Calculated properties

Pd$_3$Ag$_4$ [C2/m]
functional: r²SCAN
mean Pd Bader volume: 16.7 Å^3
mean Ag Bader volume: 16.4 Å^3

C$_4$H$_8$Br$_4$STe [P$\bar{1}$]
functional: r²SCAN+rVV10
mean C Bader volume: 9.0 Å^3
mean H Bader volume: 6.8 Å^3
mean Te Bader volume: 20.3 Å^3
mean S Bader volume: 23.6 Å^3
mean Br Bader volume: 37.7 Å^3

Tm$_5$Sb$_3$ [P6$_3$/mcm]
functional: r²SCAN+rVV10
mean Tm Bader volume: 19.5 Å^3
mean Sb Bader volume: 35.9 Å^3

BaPt2Al2 [P21/c]
functional: r²SCAN
mean Ba Bader volume: 27.2 Å^3
mean Pt Bader volume: 34.6 Å^3
mean Al Bader volume: 9.0 Å^3